Simulation summary

hybrid DFT (HSE06) run on Mn2IrRh2PtAlGa (I212121) finished: DOS within ~0.4 eV of E_F = 0.131 states/eV per atom, spin polarization around the Fermi energy = 20.50 %, largest atomic spin magnetic moment = 4.157 μ_B